DFT results

formula & symmetry & case & method & remark & result & measured \\
\hline
rhombohedral CoLa2MnO6 & - & - & DFT (PBEsol) & - & single-crystal elastic constant C13 127.6 GPa; single-crystal elastic constant C33 289.8 GPa; single-crystal elastic constant C44 64.94 GPa; largest atomic spin magnetic moment 2.620 μB; VRH Poisson's ratio 0.371; isotropic aggregate VP 5.871 km/s & - \\
Ta2CrGe3C6 & P3m1, trigonal & fixed Ta2TiGe3C6 cell & DFT (PBEsol) & - & single-crystal elastic constant C13 70.72 GPa; single-crystal elastic constant C33 309.6 GPa; single-crystal elastic constant C44 54.06 GPa; largest atomic spin magnetic moment 1.387 μB; VRH Poisson's ratio 0.270; isotropic aggregate VP 6.037 km/s & - \\
Zr2MnPt9 & P4/mmm, tetragonal & - & DFT (r2SCAN) & - & single-crystal elastic constant C13 189.2 GPa; single-crystal elastic constant C33 326.7 GPa; single-crystal elastic constant C44 123.4 GPa; largest atomic spin magnetic moment 4.291 μB; VRH Poisson's ratio 0.318; isotropic aggregate VP 4.569 km/s & - \\
PtAg3 & I4/mmm, tetragonal & - & hybrid DFT (HSE06) & - & single-crystal elastic constant C13 110.5 GPa; single-crystal elastic constant C33 146.7 GPa; single-crystal elastic constant C44 60.14 GPa; VRH Poisson's ratio 0.358; isotropic aggregate VP 3.684 km/s; isotropic aggregate VS 1.733 km/s & - \\
SrIn & R-3m, rhombohedral & R-3m starting geometry & hybrid DFT (HSE06) & - & single-crystal elastic constant C13 15.23 GPa; single-crystal elastic constant C33 21.66 GPa; single-crystal elastic constant C44 25.28 GPa; VRH Poisson's ratio 0.219; isotropic aggregate VP 3.056 km/s; isotropic aggregate VS 1.833 km/s & - \\
Cs4CdAs2 & R-3m, rhombohedral & - & DFT (r2SCAN) & - & single-crystal elastic constant C13 6.23 GPa; single-crystal elastic constant C33 28.17 GPa; single-crystal elastic constant C44 3.31 GPa; VRH Poisson's ratio 0.318; isotropic aggregate VP 2.231 km/s; isotropic aggregate VS 1.153 km/s & - \\
B4P3As & P3m1, trigonal & - & GFN1-xTB (tight binding) & - & single-crystal elastic constant C13 41.73 GPa; single-crystal elastic constant C33 413.9 GPa; single-crystal elastic constant C44 112.6 GPa; VRH Poisson's ratio 0.170; empirical-model Hv 20.57 GPa; isotropic aggregate VP 9.784 km/s & - \\
Hf2NbMn3 & R-3m & - & DFT (PBEsol) & - & single-crystal elastic constant C13 145.9 GPa; single-crystal elastic constant C33 296.9 GPa; single-crystal elastic constant C44 48.88 GPa; largest atomic spin magnetic moment 0.868 μB; VRH Poisson's ratio 0.362; isotropic aggregate VP 4.781 km/s & - \\
γ-molybdenum monocarbide & P-6m2, hexagonal & - & vdW-DF-cx & - & single-crystal elastic constant C13 174.8 GPa; single-crystal elastic constant C33 876.3 GPa; single-crystal elastic constant C44 270.7 GPa; VRH Poisson's ratio 0.221; isotropic aggregate VP 8.949 km/s; isotropic aggregate VS 5.355 km/s & MoC (hexagonal): Poisson's ratio 0.204 \\
BaHfNb2O8 & P-3m1, trigonal & - & DFT (r2SCAN) & - & single-crystal elastic constant C13 33.26 GPa; single-crystal elastic constant C33 92.48 GPa; single-crystal elastic constant C44 20.32 GPa; VRH Poisson's ratio 0.334; isotropic aggregate VP 4.515 km/s; isotropic aggregate VS 2.254 km/s & - \\
Ag2AuIn & P4/mmm, tetragonal & fixed Ni2AuIn cell & DFT (r2SCAN) & - & single-crystal elastic constant C13 358.5 GPa; single-crystal elastic constant C33 374.9 GPa; single-crystal elastic constant C44 154.7 GPa; VRH Poisson's ratio 0.430; isotropic aggregate VP 5.203 km/s; isotropic aggregate VS 1.825 km/s & - \\
Y2MnNi4P3 & P-4m2, tetragonal & - & DFT (PBEsol) & - & single-crystal elastic constant C13 124.7 GPa; single-crystal elastic constant C33 221.5 GPa; single-crystal elastic constant C44 87.68 GPa; largest atomic spin magnetic moment 2.875 μB; VRH Poisson's ratio 0.297; isotropic aggregate VP 6.177 km/s & - \\
Ca2PbBr6 & P-31m, trigonal & - & r2SCAN+D3(BJ) & - & single-crystal elastic constant C13 8.52 GPa; single-crystal elastic constant C33 17.98 GPa; single-crystal elastic constant C44 5.22 GPa; VRH Poisson's ratio 0.281 & - \\
SrPdCuZn & R3m, rhombohedral & - & DFT (r2SCAN) & - & single-crystal elastic constant C13 24.38 GPa; single-crystal elastic constant C33 83.99 GPa; single-crystal elastic constant C44 14.38 GPa; VRH Poisson's ratio 0.310; isotropic aggregate VP 3.799 km/s; isotropic aggregate VS 1.994 km/s & - \\
HfRh2Cu & P4/mmm, tetragonal & - & DFT (PBEsol) & - & single-crystal elastic constant C13 184.2 GPa; single-crystal elastic constant C33 301.7 GPa; single-crystal elastic constant C44 121.2 GPa; VRH Poisson's ratio 0.308; isotropic aggregate VP 5.154 km/s; isotropic aggregate VS 2.713 km/s & - \\
Nb2Rh2TlSb & I-42d, tetragonal & - & DFT (r2SCAN) & - & single-crystal elastic constant C13 125.5 GPa; single-crystal elastic constant C33 247.1 GPa; single-crystal elastic constant C44 63.64 GPa; VRH Poisson's ratio 0.333; isotropic aggregate VP 4.971 km/s; isotropic aggregate VS 2.490 km/s & - \\
silver aluminium sulfide & P4_2/m, tetragonal & - & WC & doubtful: it relaxed to a cell whose proportions differ from the given one's by over 8% & single-crystal elastic constant C13 7.54 GPa; single-crystal elastic constant C33 67.97 GPa; single-crystal elastic constant C44 2.15 GPa; VRH Poisson's ratio 0.344; isotropic aggregate VP 2.823 km/s; isotropic aggregate VS 1.377 km/s & - \\
NbPt2Ni & I4/mmm & - & DFT (r2SCAN) & - & single-crystal elastic constant C13 203.9 GPa; single-crystal elastic constant C33 390.1 GPa; single-crystal elastic constant C44 133.1 GPa; VRH Poisson's ratio 0.310; isotropic aggregate VP 5.173 km/s; isotropic aggregate VS 2.713 km/s & - \\
TaRhCo2 & P4/mmm, tetragonal & - & DFT (PBEsol) & - & single-crystal elastic constant C13 199.2 GPa; single-crystal elastic constant C33 411.3 GPa; single-crystal elastic constant C44 196.4 GPa; VRH Poisson's ratio 0.269; isotropic aggregate VP 6.012 km/s; isotropic aggregate VS 3.382 km/s & - \\
CdTiGa2 & P4/mmm, tetragonal & - & DFT (PBEsol) & - & single-crystal elastic constant C13 66.78 GPa; single-crystal elastic constant C33 187.8 GPa; single-crystal elastic constant C44 47.65 GPa; VRH Poisson's ratio 0.279; isotropic aggregate VP 4.830 km/s; isotropic aggregate VS 2.673 km/s & - \\
Co15AgSn4 & P4/mmm & - & DFT (PBEsol) & - & single-crystal elastic constant C13 167.8 GPa; single-crystal elastic constant C33 252.2 GPa; single-crystal elastic constant C44 100.4 GPa; largest atomic spin magnetic moment 1.753 μB; VRH Poisson's ratio 0.339; isotropic aggregate VP 5.436 km/s & - \\
LaVMnP2 & I-4m2, tetragonal & - & DFT (r2SCAN) & doubtful & single-crystal elastic constant C13 63.37 GPa; single-crystal elastic constant C33 123.7 GPa; single-crystal elastic constant C44 44.89 GPa; largest atomic spin magnetic moment 3.413 μB; orbital magnetic moment of the most magnetic element 0.018 μB; VRH Poisson's ratio 0.276 & - \\
CdHgSe2 & P4/mmm & - & DFT (PBEsol) & - & single-crystal elastic constant C13 48.45 GPa; single-crystal elastic constant C33 122.8 GPa; single-crystal elastic constant C44 22.21 GPa; VRH Poisson's ratio 0.334; isotropic aggregate VP 3.532 km/s; isotropic aggregate VS 1.763 km/s & - \\
strontium hexafluorogermanate & R-3, rhombohedral & - & DFT (LDA) & doubtful: it relaxed to a cell whose proportions differ from the given one's by over 8% & single-crystal elastic constant C13 36.63 GPa; single-crystal elastic constant C33 68.16 GPa; single-crystal elastic constant C44 24.75 GPa; VRH Poisson's ratio 0.391; isotropic aggregate VP 3.886 km/s; isotropic aggregate VS 1.646 km/s & - \\